Calculated properties

melt-quenched amorphous Fe37Co33B30 by r2SCAN meta-GGA (remark: a learned potential made the glass) => mass density 7.588 g/cc, average coordination number 12.0, average distance between bonded atoms 2.376 angstrom, formation energy per atom (E_form) -0.0350 eV per atom
glassy Al2O3-ZrO2 (48.5 mol% ZrO2, balance Al2O3) by r2SCAN+rVV10 (remark: a learned potential made the glass) => mass density 4.057 g/cc, E 150 GPa, average cation coordination number 5.15, average distance between bonded atoms 1.932 angstrom, formation energy per atom (E_form) -3.37 eV per atom
glassy Te87As13 by r2SCAN+rVV10 (remark: a learned potential made the glass) => mass density 5.670 g/cc, E 19.1 GPa, average coordination number 2.40, average distance between bonded atoms 2.798 angstrom, formation energy per atom (E_form) 0.127 eV per atom
amorphous Bi70Al30 oxide by r2SCAN+rVV10 (remark: a learned potential made the glass) => mass density 7.247 g/cc, E 50.5 GPa, average cation coordination number 4.74, average distance between bonded atoms 2.146 angstrom, formation energy per atom (E_form) -1.86 eV per atom
glassy Al2O3/SrO-doped HfO2 (13.6 mol% Al2O3 and 6.8 mol% SrO) by r2SCAN+rVV10 (remark: a learned potential made the glass) => mass density 8.035 g/cc, E 148 GPa, average cation coordination number 6.06, average distance between bonded atoms 2.097 angstrom, formation energy per atom (E_form) -3.61 eV per atom
glassy Si0.71Sr0.19La0.1OxNy (N/(N+O) = 0.63) by r2SCAN+rVV10 (remark: a learned potential made the glass) => mass density 3.697 g/cc, E 128 GPa, average cation coordination number 4.80, average distance between bonded atoms 2.100 angstrom, formation energy per atom (E_form) -1.92 eV per atom
glassy Te80Se15Sb5 by r2SCAN+rVV10 (remark: a learned potential made the glass) => mass density 5.631 g/cc, E 18.8 GPa, average coordination number 2.30, average distance between bonded atoms 2.798 angstrom, formation energy per atom (E_form) 0.0896 eV per atom
glassy SnO2-In2O3-ZrO2 (15.9 mol% ZrO2 and 13.6 mol% In2O3, balance SnO2) by r2SCAN+rVV10 (remark: a learned potential made the glass) => mass density 6.448 g/cc, E 117 GPa, average cation coordination number 5.87, average distance between bonded atoms 2.096 angstrom, formation energy per atom (E_form) -2.02 eV per atom
glassy Se50S31Sb19 by r2SCAN+rVV10 (remark: a learned potential made the glass) => mass density 4.113 g/cc, E 16.1 GPa, average distance between bonded atoms 2.432 angstrom, formation energy per atom (E_form) -0.0168 eV per atom
glassy Zr0.93Ti0.07O2 by r2SCAN+rVV10 (remark: a learned potential made the glass) => mass density 5.503 g/cc, E 143 GPa, average cation coordination number 6.62, average distance between bonded atoms 2.126 angstrom, formation energy per atom (E_form) -3.64 eV per atom
glassy As50Se34Ge16 by r2SCAN+rVV10 (remark: a learned potential made the glass) => mass density 4.538 g/cc, E 23.3 GPa, average coordination number 2.82, average distance between bonded atoms 2.447 angstrom, formation energy per atom (E_form) -0.0181 eV per atom
glassy Hf0.63Ti0.37O2 by r2SCAN+rVV10 (remark: a learned potential made the glass) => mass density 7.529 g/cc, E 144 GPa, average cation coordination number 6.14, average distance between bonded atoms 2.050 angstrom, formation energy per atom (E_form) -3.57 eV per atom
amorphous W63Cu37 by r2SCAN meta-GGA (remark: a learned potential made the glass) => mass density 15.76 g/cc, average coordination number 12.5, average distance between bonded atoms 2.758 angstrom, formation energy per atom (E_form) 0.429 eV per atom
glassy Si0.65Al0.29Y0.06OxNy (N/(N+O) = 0.4) by a learned potential => mass density 2.931 g/cc, atom density 81.59 atoms/nm³, average cation coordination number 4.216
glassy ZnO-Ga2O3-SiO2-SnO2 (15.1 mol% SiO2, 8.6 mol% SnO2 and 7.5 mol% Ga2O3, balance ZnO) by r2SCAN+rVV10 (remark: a learned potential made the glass) => mass density 5.157 g/cc, E 99.5 GPa, average cation coordination number 4.42, average distance between bonded atoms 1.939 angstrom, formation energy per atom (E_form) -1.92 eV per atom
amorphous Ge33Se59Te8 by r2SCAN+rVV10 (remark: a learned potential made the glass) => mass density 4.317 g/cc, E 15.9 GPa, average coordination number 2.65, average distance between bonded atoms 2.414 angstrom, formation energy per atom (E_form) -0.164 eV per atom
glassy HfO2-ZrO2-Ta2O5 (22.3 mol% ZrO2 and 6.4 mol% Ta2O5, balance HfO2) by r2SCAN+rVV10 (remark: a learned potential made the glass) => mass density 8.536 g/cc, E 140 GPa, average cation coordination number 6.45, average distance between bonded atoms 2.099 angstrom, formation energy per atom (E_form) -3.62 eV per atom
glassy HfO2-Y2O3-SiO2 (19.8 mol% Y2O3 and 7.2 mol% SiO2, balance HfO2) by r2SCAN+rVV10 (remark: a learned potential made the glass) => mass density 7.701 g/cc, E 128 GPa, average cation coordination number 6.31, average distance between bonded atoms 2.160 angstrom, formation energy per atom (E_form) -3.74 eV per atom
amorphous Al45Si39B16 oxynitride with 44% N by r2SCAN+rVV10 (remark: a learned potential made the glass) => mass density 2.858 g/cc, E 161 GPa, average cation coordination number 4.00, average distance between bonded atoms 1.737 angstrom, formation energy per atom (E_form) -2.12 eV per atom
melt-quenched amorphous Fe68B22Ta5W5 by r2SCAN meta-GGA (remark: a learned potential made the glass) => mass density 8.928 g/cc, average coordination number 12.1, average distance between bonded atoms 2.492 angstrom, formation energy per atom (E_form) 0.0379 eV per atom
glassy Ta2O5-SiO2-HfO2 (34.2 mol% Ta2O5 and 18.8 mol% HfO2, balance SiO2) by r2SCAN+rVV10 (remark: a learned potential made the glass) => mass density 5.736 g/cc, E 79.9 GPa, average cation coordination number 5.01, average distance between bonded atoms 1.868 angstrom, formation energy per atom (E_form) -3.07 eV per atom
amorphous La72Hf23Zr5 oxynitride with 23% N by r2SCAN+rVV10 (remark: a learned potential made the glass) => mass density 6.776 g/cc, E 79.7 GPa, average cation coordination number 5.94, average distance between bonded atoms 2.380 angstrom, formation energy per atom (E_form) -3.16 eV per atom
melt-quenched amorphous Fe62B26Mo12 by r2SCAN meta-GGA (remark: a learned potential made the glass) => mass density 7.618 g/cc, average coordination number 11.9, average distance between bonded atoms 2.476 angstrom, formation energy per atom (E_form) 0.0396 eV per atom
glassy La2O3-HfO2-ZrO2-Y2O3 (32 mol% ZrO2, 18 mol% La2O3 and 15.3 mol% Y2O3, balance HfO2) by r2SCAN+rVV10 (remark: a learned potential made the glass) => mass density 6.639 g/cc, E 117 GPa, average cation coordination number 6.48, average distance between bonded atoms 2.265 angstrom, formation energy per atom (E_form) -3.76 eV per atom
glassy In2O3-SiO2-Al2O3 (41.3 mol% SiO2 and 4.8 mol% Al2O3, balance In2O3) by r2SCAN+rVV10 (remark: a learned potential made the glass) => mass density 5.520 g/cc, E 90.8 GPa, average cation coordination number 5.10, average distance between bonded atoms 2.030 angstrom, formation energy per atom (E_form) -2.20 eV per atom
glassy Si0.42Sr0.29Y0.29OxNy (N/(N+O) = 0.32) by a learned potential => mass density 4.056 g/cc, atom density 68.55 atoms/nm³, average cation coordination number 5.475
glassy Si0.62Sr0.38OxNy (N/(N+O) = 0.19) by r2SCAN+rVV10 (remark: a learned potential made the glass) => mass density 3.415 g/cc, E 81.7 GPa, average cation coordination number 5.00, average distance between bonded atoms 2.135 angstrom, formation energy per atom (E_form) -2.75 eV per atom
glassy In0.68Sn0.32O1.66 by r2SCAN+rVV10 (remark: a learned potential made the glass) => mass density 6.753 g/cc, E 111 GPa, average cation coordination number 5.69, average distance between bonded atoms 2.130 angstrom, formation energy per atom (E_form) -1.76 eV per atom
glassy Y0.55Si0.38Al0.07OxNy (N/(N+O) = 0.4) by r2SCAN+rVV10 (remark: a learned potential made the glass) => mass density 4.308 g/cc, E 120 GPa, average cation coordination number 5.21, average distance between bonded atoms 2.125 angstrom, formation energy per atom (E_form) -2.69 eV per atom
glassy La2O3-doped SiO2 (13.6 mol% La2O3) by r2SCAN+rVV10 (remark: a learned potential made the glass) => mass density 3.350 g/cc, E 64.7 GPa, average cation coordination number 4.59, average distance between bonded atoms 1.919 angstrom, formation energy per atom (E_form) -3.16 eV per atom
glassy Al2O3-SiO2-ZrO2 (33.6 mol% SiO2 and 32.2 mol% ZrO2, balance Al2O3) by r2SCAN+rVV10 (remark: a learned potential made the glass) => mass density 3.525 g/cc, E 118 GPa, average cation coordination number 4.81, average distance between bonded atoms 1.868 angstrom, formation energy per atom (E_form) -3.23 eV per atom
glassy Se52.5Sb24As12Ge11.5 by a learned potential => mass density 4.815 g/cc, atom density 32.94 atoms/nm³, average coordination number 2.701